| Compound | System | Method | Remark | Segregation energy from its most stable site in bulk Ru (negative if bound) (most stable site) [eV] |
|---|---|---|---|---|
| Sn at the (11$\bar{2}$1)[1$\bar{1}$00] symmetric tilt boundary in hexagonal close-packed Ru | 1.19 solute atoms/nm² | DFT-r2SCAN | this method missed its lab check | -0.53 |